First-principles data

Within r2SCAN+SOC, tetragonal LaPb [I4_1/amd] is found to have a theoretical band-gap energy of 0.00 eV.